First-principles data

Compound	Space group	System	Functional	Remark	Work function [eV]	measured
Li4MgHg2Ge (11-20) surface	#160	9.1 Å film	DFT (PBEsol)	-	3.66	-
Hf2Ti2CN3	R-3m	(11-20) surface, 7.8 Å film	optB88-vdW	-	3.61	-
Ti (titanium)	-	(0001)-oriented film, about 9 Å thick, with Ag for the outermost Ti	DFT (PBEsol)	-	3.95	-
ordered CaSn0.5Ge0.5	-	(010)-oriented film, about 9 Å thick (on the ordered crystal's own axes), with Sr for the outermost Ca	HSE06 hybrid DFT	-	3.24	-
W2Zr2S6TeSe	-	two-dimensional crystal	r2SCAN meta-GGA	doubtful	5.64	-
B20 cobalt monosilicide (001) surface	-	13.3 Å film	DFT (PBE)	-	4.55	CoSi (P213): work function 4.87 eV (polycrystal)
Ba2N (dibarium nitride)	#166	(11-20) facet, 8.1 Å film	DFT (PBEsol)	-	0.34	-
L12 HfRh3 (111) surface	-	9.1 Å film	RPBE	-	4.53	-
EuIn2Bi2 (10-10) surface	#164	9.2 Å film	DFT (PBEsol)	-	4.07	-
B20 nickel monosilicide (001) surface	-	9.0 Å film	DFT (PBE)	-	4.72	NiSi (Pnma): work function 4.82 eV
Zr	Fm-3m	(001) surface, 11.2 Å film	MS2	-	3.88	Zr (α, P63/mmc): work function 4.05 eV
Cd (cadmium)	-	(001)-oriented film, about 11 Å thick, with Mn for the outermost Cd	vdW-DF2	-	3.50	-
W2MoSi6	C222	(001) surface, 19.7 Å film	DFT-LDA	-	4.46	-
γ-MoC	P-6m2	(11-20) surface, 4.3 Å film	DFT (PBE)	-	3.86	MoC (phase not stated): work function 3.8 eV
RuTi (110) surface	#221	12.8 Å film	r2SCAN meta-GGA	-	4.52	-
VW2Ge2Si4 (010) surface	#69	4.0 Å film	DFT (PBE)	-	4.47	-